The tungsten-lanthanum pair (WHf–LaZr) in ordered Hf0.5Zr0.5O2 [#7] (polar orthorhombic phase, Hf and Zr in alternate (001) planes, charge 0, spin 1/2, about C1 symmetry, nucleus: Zr with 7 O at 2.03 to 2.26 Å, 3.48 Å from the atom with the most spin) was studied in PBEsol on HSE06 geometries (remark: hardly checked against measurements for such a metal; the isotropic part lacks core polarization), where its axial hyperfine parameter b of ⁹¹Zr (defined by A∥ = a + 2b) equals -0.36 MHz.
The titanium-carbon pair (TiZr–CO) in baddeleyite (ZrO2) (charge +1, spin 1/2, on the O site with 3 Zr at a mean 2.09 Å, about C1 symmetry, nucleus: Zr with 6 O at 2.04 to 2.28 Å and 1 C at 2.69 Å, 2.69 Å from the atom with the most spin) was studied in DD-PBE0 on HSE06 geometries (remark: hardly checked against measurements for such a metal; this charge is never the stable one; the isotropic part lacks core polarization), where its axial hyperfine parameter b of ⁹¹Zr (defined by A∥ = a + 2b) equals -2.14 MHz.